Simulation summary

| Formula | Space group | Theory | net magnetic moment μ [μ_B/atom] |
|---|---|---|---|
| Na2LiSb | F-43m | r2SCAN+rVV10 | 0.00 |
| VRu$_3$Ir$_2$ intermetallic | Cmcm | DFT (r2SCAN) | 0.00 |